Calculated properties

Ru2IrNiSi8 in P2/m / DFT (r2SCAN) / mean distance from Ru to its 8 nearest neighbours: 2.431 Å